LiNdMg4Pt3 (Amm2) by GGA-PBEsol -> cell volume per atom 18.8 Å3/atom
ZrBaTe₃ (Pnma, orthorhombic) by r2SCAN+rVV10 -> net spin moment 0.00 μB per atom
TcNiAc₂O₆ (P4/mbm, tetragonal) by r2SCAN+U -> calculated minimum direct band gap 1.48 eV
Pt₅ZrSc₂Pa₂ (Cmcm, orthorhombic) by r²SCAN -> E_form -1.16 eV atom⁻¹
AlPdReTi (F4̄3m, cubic) by r²SCAN -> cell volume per atom 14.6 Å3/atom
IrZnLi₄O₆ (C2, monoclinic) by r²SCAN -> mass density 5.95 g/cm3, formation energy ΔEcp relative to the most competing phases 21 meV atom⁻¹, energy of cohesion 4.32 eV atom⁻¹
ErSmCl₆ (P3̄, trigonal) by r²SCAN -> mass density 4.53 g/cm3, formation energy ΔEcp relative to the most competing phases 29 meV atom⁻¹
PbGaSrH (P3m1, trigonal) by HSE06 -> E_form -0.43 eV atom⁻¹